Computed values

[PBEsol+DMFT at 600 K with a fixed double counting] NaRh2H7 (space group Cmmm), double counting: fixed, kelvin: 600: smaller of the magnetic-ion shares of the valence and conduction band edge states in DMFT, taken as 0 when no gap exists or a wide band sets it = 0.0 %
[r²SCAN] Rb2Ca9Se9 (space group I4/mmm): magnetic moment = 0.00 μ_B/atom